formula, system, theory, remark, minimum F-Zr distance between adsorbate F and surface Zr [Å], largest change in S-F bond length on adsorption [Å]
SF₄ adsorbed on the hydroxylated monoclinic ZrO₂ (1̄11) surface (4.5 bridging OH/nm²), "coverage 0.75 per nm², intact", r2SCAN+rVV10, "at best metastable, as a reacted form is lower in r2SCAN+rVV10", 2.27, 0.230